Simulation summary

a-InGaZnO (In:Ga:Zn = 2:2:1), O atom (bonded to 3 In and 1 Zn at 1.98 to 2.27 Å), quenched structure 5, no defects / HSE06 on r2SCAN geometries (remark: such values missed their lab check; a learned potential made the glass) / nuclear quadrupole coupling constant C_Q of ¹⁷O 1.22 MHz
melt-quenched amorphous InGaZnO₄ (quench rate 3 K/ps), O atom (bonded to 1 In, 2 Ga and 1 Zn; 3.76 Å from the defect) at an O vacancy holding one H (charge -1; as H on metal; the missing O was bonded to 3 Ga; nearest metals Ga at 1.9 Å, Ga at 2.4 Å, Ga at 2.5 Å, Ga at 2.7 Å and Zn at 3.4 Å) / r²SCAN (remark: such values missed their lab check; a learned potential made the glass; it may ionize in a larger cell; metals trap two of the electrons, and in HSE06 such forms are almost never as stable as charge +1) / nuclear quadrupole coupling constant C_Q of ¹⁷O -2.95 MHz / η_Q 0.53
amorphous indium gallium oxide with an atomic In:Ga ratio of 1:1, O atom (bonded to 3 In and 1 Ga at 1.85 to 2.28 Å), quenched structure 4, no defects / HSE06 on r2SCAN geometries (remark: such values missed their lab check; a learned potential made the glass) / nuclear quadrupole coupling constant C_Q of ¹⁷O -2.09 MHz
amorphous indium gallium oxide with an atomic In:Ga ratio of 3:1, O atom (bonded to 3 In and 1 Ga at 1.92 to 2.42 Å) (the higher in coupling of 2 such), quenched structure 3, no defects / r2SCAN with semicore states (remark: such values missed their lab check; a learned potential made the glass) / nuclear quadrupole coupling constant C_Q of ¹⁷O 4.85 MHz